Computed values

At the r2SCAN level, monoclinic Na15TlPt8H16F64 in C2, no. 5 shows a magnetic moment of 0.00 μB per atom.
According to r2SCAN, tetragonal KSrNb2O6 in P4/mmm, no. 123 has a magnetic moment of 0.00 μB per atom.
At the r²SCAN+rVV10 level, NaSmCoWO6 in P21 (remark: 4f moments left out) shows a magnetic moment of 0.00 μB per atom.
According to r²SCAN+rVV10, orthorhombic Au2(SeO3)2(SeO4) in Cmc21, no. 36 has a magnetic moment of 0.00 μB per atom.
According to r2SCAN, cubic WRh31 in Pm-3m, no. 221 has a magnetic moment of 0.00 μB per atom.
According to r2SCAN, tetragonal PbAu2F8 in I-4, no. 82 has a magnetic moment of 0.00 μB per atom.
At the r²SCAN+rVV10 level, cubic Cu2PdGa in F-43m, no. 216 shows a magnetic moment of 0.00 μB per atom.
According to r2SCAN, tetragonal Ba2Zn4SnSi3 in P4mm, no. 99 has a magnetic moment of 0.00 μB per atom.
According to r²SCAN+rVV10, tetragonal Na4OBr2 in I4/mmm, no. 139 has a magnetic moment of 0.00 μB per atom.
According to r2SCAN, monoclinic Ca2Zn2As3 in C2/m, no. 12 has a magnetic moment of 0.00 μB per atom.
According to HSE06, orthorhombic KGaTe2 in Fdd2, no. 43 has a magnetic moment of 0.00 μB per atom.
At the r²SCAN+U level, Mg4CdFe3P16O48 in P-1 (remark: the magnetic order is undecided) shows a magnetic moment of 0.06 μB per atom.
At the r2SCAN level, orthorhombic ScPt2Si in Cmcm, no. 63 shows a magnetic moment of 0.00 μB per atom.
At the r²SCAN+rVV10 level, monoclinic Sr6Cd2O in P21/c, no. 14 (remark: the magnetic order is undecided) shows a magnetic moment of 0.01 μB per atom.
According to r2SCAN, tetragonal AgGaSnSe4 in I-4, no. 82 has a magnetic moment of 0.00 μB per atom.
At the r²SCAN+rVV10 level, monoclinic CdAl2Br8 in Pc, no. 7 shows a magnetic moment of 0.00 μB per atom.
According to r2SCAN, LuBi7V24O72 in C2 has a magnetic moment of 0.00 μB per atom.
At the r²SCAN+rVV10 level, tetragonal CuMg24Zn7Te32 in P-42m, no. 111 shows a magnetic moment of 0.00 μB per atom.
According to r²SCAN+U, orthorhombic BaDy2NiO5 in Immm, no. 71 (remark: 4f moments left out) has a magnetic moment of 0.00 μB per atom.
At the HSE06+D3 level, rhombohedral HgCd4Te5 in R3m, no. 160 shows a magnetic moment of 0.00 μB per atom.
According to r²SCAN+rVV10, tetragonal PtGe7Te16 in I-4, no. 82 has a magnetic moment of 0.00 μB per atom.
According to r²SCAN+rVV10, tetragonal BaCdAsF in P4/nmm, no. 129 has a magnetic moment of 0.00 μB per atom.
According to r²SCAN+rVV10, La2SbTe3 in P-4m2 has a magnetic moment of 0.00 μB per atom.
At the r²SCANh level, triclinic Ag12Al12TeSe12S11 in P1, no. 1 shows a magnetic moment of 0.00 μB per atom.
According to r²SCAN+rVV10, BaBe(PO4)F in Cc has a magnetic moment of 0.00 μB per atom.
According to r²SCAN+rVV10, barytocalcite BaCa(CO3)2 has a magnetic moment of 0.00 μB per atom.
According to r2SCAN, orthorhombic CePtZn in Pnma, no. 62 (remark: the magnetic order is undecided) has a magnetic moment of 0.34 μB per atom.
At the r2SCAN level, tetragonal CrCoPt2 in P4/mmm, no. 123 shows a magnetic moment of 0.30 μB per atom.
According to r²SCANh, ZnTi4N3 in P63/mmc has a magnetic moment of 0.00 μB per atom.
At the r2SCAN level, orthorhombic Na2Si2O5 in Pna21, no. 33 shows a magnetic moment of 0.00 μB per atom.
At the r²SCAN+U level, ZnMnF6 in R-3 shows a magnetic moment of 0.38 μB per atom. Measurements on it find a saturation moment per atom of 0.359 μB (LiSbF6 type, 4.2 K, magnetization vs 1/H).
According to r2SCAN, tetragonal Gd3Ni2Si2N3 in I4/mmm, no. 139 (remark: the magnetic order is undecided) has a magnetic moment of 0.00 μB per atom.